Computed values

Sc3SiO (space group P4/mbm) / MACE-MPA-0 (machine-learned potential) / bulk modulus: 105 GPa
SrCaAuBi (space group F4̄3m) / PBEsol / bulk modulus: 44 GPa
ZnCd₃SeTe₃ (space group Pmm2) / LDA / bulk modulus: 50 GPa
Zr₁₀AgAu (space group C2/m) / r2SCAN / bulk modulus: 100 GPa
Ta₄SbC₂As (space group P6̄m2) / PBEsol / bulk modulus: 215 GPa
SrGaAs (space group P3m1) / PBEsol / bulk modulus: 45 GPa
W₆PbGe₂P₃ (space group Cmm2) / PET-OMAD-S (machine-learned potential) / bulk modulus: 157 GPa
TaFeCoPb (space group F4̄3m) / PBEsol / bulk modulus: 197 GPa
HfNbC (space group R3m) / HSE06 / bulk modulus: 185 GPa
PtCo₂Pd (space group P4mm) / PBEsol / bulk modulus: 237 GPa
TiWNbC₃ (space group P3m1) / HISS / bulk modulus: 354 GPa
Li₂MgThTe₄ (space group P2/m) / HSE06 / bulk modulus: 33 GPa
NaSrIrH6 (space group P3m1) / PET-MAD-S 1.6 (machine-learned potential) / bulk modulus: 29 GPa
TaSi₃CGe₃ (space group R3m) / MACE-MPA-0 (machine-learned potential) / bulk modulus: 103 GPa
Cs₂NaNbSe₄ (space group I4̄2m) / PBEsol / bulk modulus: 16 GPa
Mg₃Pt₆CoNi₂ (space group C2/m) / MACE-MPA-0 (machine-learned potential) / bulk modulus: 163 GPa